Calculated properties

We ran HSE03 on the (110) surface of Au8Ge (space group #139) (d_slab = 18.5 Å) and found that its N(E) within ~0.2 eV of EF is 0.299 states/eV per atom.

We ran GGA-PBEsol on a film with its surfaces parallel to the (010) planes of AuSn4 (approximately 12 Å thick, with Ge on the outermost Sn sites) (remark: doubtful) and found that its N(E) within ~0.2 eV of EF is 0.458 states/eV per atom.

We ran GGA-PBEsol on the (101) surface of NbTa4W5 (space group #123) (d_slab = 9.4 Å) and found that its N(E) within ~0.2 eV of EF is 0.817 states/eV per atom.

When the (010) surface of CoSnZn (space group #40) (d_slab = 8.1 Å) is calculated with r²SCAN, the N(E) within ~0.2 eV of EF is 0.485 states/eV per atom, the spin polarisation of the electronic states near the Fermi level is -6.50 % and the highest spin moment of any atom is 1.774 Bohr magnetons.

When the (110) surface of SrFe2ZrO6 (space group Pmn21) (8.8 Å film) is calculated with GGA-PBEsol (remark: not the ground state), the N(E) within ~0.2 eV of EF is 0.339 states/eV per atom, the spin polarisation of the electronic states near the Fermi level is -94.76 % and the highest spin moment of any atom is 3.465 Bohr magnetons.

We ran GGA-PBEsol on the (100) surface of AuPdSb2Sn6 (space group #5) (d_slab = 17.4 Å) and found that its N(E) within ~0.2 eV of EF is 0.421 states/eV per atom.

When β-CNb2 is calculated with GAM, the N(E) within ~0.2 eV of EF is 0.449 states/eV per atom.

When a (100) film of Pd2Au3In2 (about 9 Å thick (on the ordered crystal's own axes), with Ag for the outermost Pd) is calculated with GGA-PBEsol (remark: doubtful), the N(E) within ~0.2 eV of EF is 0.384 states/eV per atom.

We ran DFT-LDA on BiSb2Te4 (space group #166) (remark: doubtful) and found that its N(E) within ~0.2 eV of EF is 0.495 states/eV per atom.

When Pd7Si2Y (space group #139) is calculated with HSE12, the N(E) within ~0.2 eV of EF is 0.219 states/eV per atom.

When the (101) surface of Cu4La3O2P4 (space group #139) (d_slab = 11.8 Å) is calculated with r²SCAN, the N(E) within ~0.2 eV of EF is 0.298 states/eV per atom.

When the (010) surface of BF6K2 (space group #8) (d_slab = 5.2 Å) is calculated with GGA-PBEsol, the N(E) within ~0.2 eV of EF is 0.616 states/eV per atom.